DFT results

| Compound | Space group | Functional | CBM effective mass [m_0] |
|---|---|---|---|
| SrHOF | P6_3mc | DFT-HSE06 | 0.50 |
| BaSiF6 | R-3 | DFT (LDA) | 0.57 |